Computed values

Q: What does r2SCAN give for Os₃Te (P6₃/mmc)?
A: The volumetric mass density is 18.55 g/cm³, the energy relative to competing phases is 1096 meV/atom, the cohesive energy is 5.62 eV/atom and the Fermi-level density of states is 0.86 per eV per atom.

Q: What does r2SCAN+U give for Ba₂MnF₇ (I4cm)?
A: The volumetric mass density is 4.92 g/cm³ and the energy relative to competing phases is 15 meV/atom.

Q: What does r2SCAN give for Ba₃MoS₆ (Pbcn)?
A: The volumetric mass density is 3.93 g/cm³, the energy relative to competing phases is 143 meV/atom and the cohesive energy is 4.57 eV/atom.

Q: What does r2SCAN+rVV10 give for Y2BiO5 (P21)?
A: The volumetric mass density is 6.71 g/cm³, the energy relative to competing phases is 54 meV/atom and the cohesive energy is 6.06 eV/atom.